With rev-vdW-DF2, we obtain for F–H bond cleavage in adsorbed HF, leaving F* and H*, on IrAl(110) with mixed Al/Ir termination a length of the breaking F-H bond in the transition state of 1.08 Å, a magnitude of the imaginary vibrational wavenumber at the saddle point, slab kept rigid of 283 1/cm, a transition-state net Bader charge of the adsorbate of -0.29 e and a ZPE correction to Ea,fwd of -0.08 eV. With rev-vdW-DF2, we obtain for splitting of chemisorbed HF into fluorine and hydrogen adatoms on Mo(321) pre-covered by fluorine at 10.8 atoms/nm² (lateral cell area: 1.11 nm²) (remark: the barrier may be too high, as the path starts above the reactants' lowest state) a length of the breaking F-H bond in the transition state of 1.18 Å, a magnitude of the imaginary vibrational wavenumber at the saddle point, slab kept rigid of 948 1/cm, a transition-state net Bader charge of the adsorbate of -0.42 e and a ZPE correction to Ea,fwd of -0.18 eV. Calculations on F–H bond cleavage in adsorbed HF, leaving F* and H*, on Ti5Si3(0001) with mixed Si/Ti termination with rev-vdW-DF2 (remark: the program warned about an electronic state) yield a length of the breaking F-H bond in the transition state of 1.11 Å, a magnitude of the imaginary vibrational wavenumber at the saddle point, slab kept rigid of 486 1/cm, a transition-state net Bader charge of the adsorbate of -0.34 e and a ZPE correction to Ea,fwd of -0.09 eV. With rev-vdW-DF2, we obtain for HF_ads → F_ads + H_ads on the (211) surface of rhodium a length of the breaking F-H bond in the transition state of 1.30 Å, a magnitude of the imaginary vibrational wavenumber at the saddle point, slab kept rigid of 1095 1/cm, a transition-state net Bader charge of the adsorbate of -0.38 e and a ZPE correction to Ea,fwd of -0.18 eV.